Calculated properties

## WFeGe (space group F-43m)
r2SCAN results
bulk modulus: 235 GPa